Compound	Case	Method	Remark	Result
amorphous SiO₂ with 4.1 OH per 100 Å² of surface	reaction [C11H19O2]* + Ru(EtCp)2 → EtCp* + [C11H19O2]Ru(EtCp)* (Ru(EtCp)2 = bis(ethylcyclopentadienyl)ruthenium) at a full inhibitor layer of 2,2,6,6-tetramethyl-3,5-heptanedione (enol) (bound by Hthd + OH* → C11H19O2* + H2O; 1.4 per nm²), less one molecule per cell,, slab cell with a surface area of 1.45 nm²	optB88-vdW//r²SCAN+rVV10	not checked against measurements; from a constrained structure, not a true saddle; one patch of a glass that a learned potential made; the slab has a lower form	transition-state energy (relative to the separated reactants) 5.10 eV; activation barrier (from the adsorbed state) 6.47 eV
amorphous TiO₂ with 4.1 OH per 100 Å² of surface	reaction O-H* + MoCl5 → O-MoCl4* + HCl at a full inhibitor layer of butylphosphonic acid (bound by BuPO3H2 + OH* → PC4H10O3* + H2O; 3.4 per nm²), slab cell with a surface area of 1.46 nm²	rev-vdW-DF2//r²SCAN+rVV10	not checked against measurements; from a constrained structure, not a true saddle; one patch of a glass that a learned potential made	transition-state energy (relative to the separated reactants) 2.12 eV; activation barrier (from the adsorbed state) 2.81 eV; shift of the transition-state energy by the inhibitor (inhibited less uninhibited surface, each at its best site) 2.83 eV
bare Ru(0001) slab	reaction AlMe3 → C3H8Al* + H* (by C-H scission; AlMe3 = trimethylaluminium) at a full inhibitor layer of acetic acid (bound by AcOH → C2H3O2* + ½ H2; 7.6 per nm²), less one molecule per cell,, slab cell with a surface area of 1.57 nm²	rev-vdW-DF2//r²SCAN+rVV10	not checked against measurements; an unconfirmed saddle; the inhibitors move aside, over an unknown barrier	transition-state energy (relative to the separated reactants) -0.09 eV; activation barrier (from the adsorbed state) 0.46 eV; shift of the transition-state energy by the inhibitor (inhibited less uninhibited surface, each at its best site) 1.20 eV
bare W(110) slab	reaction Ru(EtCp)2 → C14H17Ru* + H* (by C-H scission; Ru(EtCp)2 = bis(ethylcyclopentadienyl)ruthenium) at a full inhibitor layer of trimethoxy(propyl)silane (bound by Si(nPr)(OMe)3 → SiC5H13O2* + CH2O* + ½ H2; 2.0 per nm²), less one molecule per cell,, slab cell with a surface area of 1.48 nm²	rev-vdW-DF2//r²SCAN+rVV10	not checked against measurements; the reference layer relaxed to a lower form	transition-state energy (relative to the separated reactants) -1.24 eV; activation barrier (from the adsorbed state) 0.30 eV; shift of the transition-state energy by the inhibitor (inhibited less uninhibited surface, each at its best site) 2.22 eV; reaction energy (from the separated reactants to the adsorbed products) -2.19 eV
amorphous Si3N4 with 4.3 NH2 and 4.3 NH per nm²	reaction Ru(tmm)(CO)3 → Ru(tmm)(CO)2* + CO (Ru(tmm)(CO)3 = tricarbonyl(trimethylenemethane)ruthenium) at a full inhibitor layer of CF3COOH (bound by CF3COOH + NH2* → C2O2F3* + NH3; 3.4 per nm²), less one molecule per cell,, 1.16 nm² cell	rev-vdW-DF2//r²SCAN+rVV10	not checked against measurements; an unconfirmed saddle; its edge-sharing tetrahedra may be unusually reactive; one patch of a glass that a learned potential made; the slab has a lower form	transition-state energy (relative to the separated reactants) 1.31 eV; activation barrier (from the adsorbed state) 1.91 eV; shift of the transition-state energy by the inhibitor (inhibited less uninhibited surface, each at its best site) 0.33 eV
amorphous HfO₂ with 6.7 OH per 100 Å² of surface	reaction [C5H7O2]* + HfI4 → I* + [C5H7O2]HfI3* at a full inhibitor layer of acetylacetone (enol) (bound by Hacac + OH* → C5H7O2* + H2O; 3.3 per nm²), less one molecule per cell,, slab cell with a surface area of 1.19 nm²	optB88-vdW//r²SCAN+rVV10	not checked against measurements; from a constrained structure, not a true saddle; one patch of a glass that a learned potential made; the constraint may raise the top	transition-state energy (relative to the separated reactants) 0.55 eV; activation barrier (from the adsorbed state) 1.85 eV
amorphous Al₂O₃ with 7.2 OH per 100 Å² of surface	reaction O-H* + Ru(tmm)(CO)3 → O-Ru(CO)3(tmm·H)* (Ru(tmm)(CO)3 = tricarbonyl(trimethylenemethane)ruthenium) at a full inhibitor layer of acetic acid (bound by AcOH + OH* → C2H3O2* + H2O; 5.4 per nm²), slab cell with a surface area of 1.11 nm²	HSE06-D3(BJ)//r²SCAN+rVV10	not checked against measurements; a surface atom is drawn up, over an unknown barrier; from a constrained structure, not a true saddle; one patch of a glass that a learned potential made; the reference layer relaxed to a lower form; the slab has a lower form	transition-state energy (relative to the separated reactants) 3.76 eV; activation barrier (from the adsorbed state) 4.27 eV; shift of the transition-state energy by the inhibitor (inhibited less uninhibited surface, each at its best site) 3.10 eV